DFT results

r²SCAN gives a neutral Al vacancy in NiAl [R-3m] (under +1.6% of biaxial strain in the (0001) plane ({111} on the underlying cubic axes), 32-atom cell, Al-rich) a defect formation enthalpy ΔHf of 2.33 eV.
PBEsol+D3 predicts that ZnGeBr6 [R3] has a conduction-band effective mass of 0.45 m0.
r²SCAN gives Ti₆Hf₂C₅ [No. 166] a density ρ of 6.933 g/cm³, a nearest-neighbor distance averaged over all atoms of 2.139 Å, a lattice parameter along the a axis of 6.230 Å, a c lattice constant of 15.05 Å, an average distance between Hf and its 3 nearest neighbours of 2.223 Å and an average distance between Ti and its 3 nearest neighbours of 2.135 Å.
PBE+D3(BJ) gives AlBN₂ [No. 8] a V/N of 8.1 Å3/atom.
LDA predicts that zinc blende tin carbide has a V/N of 15.9 Å3/atom.
PBEsol+U predicts that the neutral Hf vacancy in ordered Hf₀.₅Ti₀.₅O₂ [No. 119] (supercell of 30 atoms) has a net spin magnetic moment per cell of 4 μB and a largest atomic spin magnetic moment of 0.978 μB.
LDA gives GaAl3O6 [R3] a V/N of 8.7 Å3/atom.
revPBE gives the (10-10) surface of wurtzite GaP [P63mc] (10.1 Å film) an IP of 5.25 eV. Experimentally, GaP (F-43m) has an ionisation energy of 5.83 eV (photothreshold).
GGA-PBE predicts that the B2 iron monoaluminide(110) surface (6.1 Å thick) has a mean density of states in a window of roughly ±0.2 eV centred on EF of 1.257 states/eV per atom, a spin polarization ratio near the Fermi energy of -69.98 % and a largest atomic spin magnetic moment of 1.937 μB.
vdW-DF-cx gives Ga₃SeS₂ [No. 12] a conduction-band effective mass of 0.16 m0.
r²SCAN+D3(BJ) gives a sheet of HgPbSe₂ [No. 160] (2L) (remark: doubtful) an IP of 6.07 eV.
GGA-PBE predicts that the NbTa₂Ge₆(001) surface [No. 21] (13.6 Å thick) has a surface formation energy of 1.76 J/m².